We ran r2SCAN on a Cr dopant on a B site (Cr_{B}) in cubic boron monoarsenide (total magnetic moment 3 μB for q = 0 and 4 μB for q = -1) (remark: such energies were too low in their lab check) and found that its vertical PL energy, conduction band electron captured by the defect at q = 0 is 0.21 eV, its E_abs for electron photoemission to the conduction band from q = -1 (vertical) is 0.49 eV, its vertical transition energy for radiative hole capture, initial charge state -1 is 0.88 eV and its vertical optical transition energy for hole ionization at q = 0 is 1.17 eV.
We ran HSE06 on the Hf-F pair (Hf_{Si}–Fᵢ) in alpha-quartz silicon(IV) oxide (overall spin moment 1 μB when the defect charge is 0, 0 μB when it is -1, metastable arrangement when it is -1) (remark: such energies were too low in their lab check) and found that its vertical PL energy, conduction band electron captured by the defect at q = 0 is 3.81 eV, its E_abs for electron photoemission to the conduction band from q = -1 (vertical) is 7.26 eV, its vertical transition energy for radiative hole capture, initial charge state -1 is 0.57 eV and its vertical optical transition energy for hole ionization at q = 0 is 4.01 eV.
We ran DD-r2SCAN on a Rh dopant on an In site (Rh_{In}) in cubic diindium trioxide (In site type: 6 × O at mean 2.18 Å, spin polarization 2 μB at q = +2 and 1 μB at q = +1) (remark: such values missed their lab check) and found that its vertical PL energy, conduction band electron captured by the defect at q = +2 is 1.78 eV and its E_abs for electron photoemission to the conduction band from q = +1 (vertical) is 3.41 eV.
When a Ti vacancy (V_{Ti}) in antiferrodistortive strontium titanium trioxide (overall spin moment 0 μB when the defect charge is 0, 1 μB when it is -1, metastable arrangement when it is 0) is calculated with DD-r2SCAN (remark: a lower electronic state was found; one charge is never the lowest (negative U); one charge would lose its carrier to a band; depends on the cell's size; may include a distortion of the host itself; such values missed their lab check), the vertical PL energy, conduction band electron captured by the defect at q = 0 is 2.65 eV and the vertical optical transition energy for hole ionization at q = 0 is 1.10 eV.
When the vacancy-H pair (V_{Si}–Hᵢ) in 4H-carborundum (space group P6₃mc, #186) (at the k site of Si, total magnetic moment 1 μ_B for q = -2 and 0 μ_B for q = -3) is calculated with HSE06 (remark: such energies were too low in their lab check), the vertical PL energy, conduction band electron captured by the defect at q = -2 is 0.13 eV, the E_abs for electron photoemission to the conduction band from q = -3 (vertical) is 0.90 eV, the vertical transition energy for radiative hole capture, initial charge state -3 is 2.24 eV and the vertical optical transition energy for hole ionization at q = -2 is 3.01 eV.
When the Hf-Mg pair (Hf_{Si}–Mg_{Si}) in β-trisilicon tetranitride (total magnetic moment 1 μB for q = -1 and 0 μB for q = -2) is calculated with HSE06 (remark: such energies were too low in their lab check), the vertical PL energy, conduction band electron captured by the defect at q = -1 is 3.37 eV, the E_abs for electron photoemission to the conduction band from q = -2 (vertical) is 4.98 eV, the vertical transition energy for radiative hole capture, initial charge state -2 is 0.78 eV and the vertical optical transition energy for hole ionization at q = -1 is 2.40 eV.
We ran DD-r2SCAN on La on Al's site in alpha-Al2O3 (space group R-3c) (net spin 2 μB at charge +2 and 1 μB at charge +1) (remark: such values missed their lab check) and found that its vertical PL energy, conduction band electron captured by the defect at q = +2 is 6.82 eV, its E_abs for electron photoemission to the conduction band from q = +1 (vertical) is 10.13 eV and its vertical optical transition energy for hole ionization at q = +2 is 3.33 eV.
When S on N's site next to a vacancy of Al in wurtzite AlN (space group P63mc) (net spin 2 μB at charge 0 and 1 μB at charge -1, in a metastable form at charge -1) is calculated with HSE06 (remark: such energies were too low in their lab check), the vertical PL energy, conduction band electron captured by the defect at q = 0 is 2.81 eV, the E_abs for electron photoemission to the conduction band from q = -1 (vertical) is 4.31 eV, the vertical transition energy for radiative hole capture, initial charge state -1 is 1.28 eV and the vertical optical transition energy for hole ionization at q = 0 is 2.79 eV.
When the As-P pair (As_{Ge}–P_{Ge}) in Ge (germanium) (overall spin moment 1 μB when the defect charge is +1, 0 μB when it is 0, metastable arrangement when it is 0) is calculated with DD-r2SCAN (remark: the pair isn't bound at some charges; such values missed their lab check), the vertical PL energy, conduction band electron captured by the defect at q = +1 is 0.20 eV, the E_abs for electron photoemission to the conduction band from q = 0 (vertical) is 0.47 eV, the vertical transition energy for radiative hole capture, initial charge state 0 is 0.23 eV and the vertical optical transition energy for hole ionization at q = +1 is 0.50 eV.
We ran HSE06 on Sn on Hf's site next to interstitial H in monoclinic HfO2 (space group P21/c) (net spin 0 μB at charge -1 and 1 μB at charge -2, in a metastable form at charge -1) (remark: one charge is never the lowest (negative U); the pair isn't bound at some charges; the host also self-traps holes; such energies were too low in their lab check) and found that its vertical transition energy for radiative hole capture, initial charge state -2 is 3.51 eV.
We ran DD-r2SCAN on the Be-vacancy pair (Be_{Ga}–V_{Ga}) in GaN (gallium mononitride) (total magnetic moment 2 μB for q = 0 and 3 μB for q = -1) (remark: the same atoms are lower as another defect; may be a broken-symmetry spin state; the spin is unsure; such values missed their lab check) and found that its vertical PL energy, conduction band electron captured by the defect at q = 0 is 1.84 eV, its E_abs for electron photoemission to the conduction band from q = -1 (vertical) is 2.95 eV, its vertical transition energy for radiative hole capture, initial charge state -1 is 0.74 eV and its vertical optical transition energy for hole ionization at q = 0 is 1.85 eV.
We ran HISS on N on O's site next to a vacancy of O in beta-Ga2O3 (space group C2/m) (on the O site with 4 Ga neighbours at a mean 2.01 Å and the O site with 3 Ga neighbours at a mean 1.87 Å, net spin 1 μB at charge 0 and 0 μB at charge -1, in a metastable form at charge 0) (remark: one charge is never the lowest (negative U); such values missed their lab check) and found that its vertical PL energy, conduction band electron captured by the defect at q = 0 is 0.84 eV and its E_abs for electron photoemission to the conduction band from q = -1 (vertical) is 3.80 eV.